Calculated properties

compound	case	functional	remark	thermodynamic transition level ε(+1/0) relative to the Si valence band maximum [eV]
O vacancy close to the Si(001)/HfSiO4 interface	interface 2: lower (001) Si face in contact with HfSiO4, site 0.7 Å inside a-HfSiO4, coordinated by 2 Hf + 1 Si	TASK	one site in one model; one charge is only metastable; the same calculation in HSE06 missed its lab check	-0.41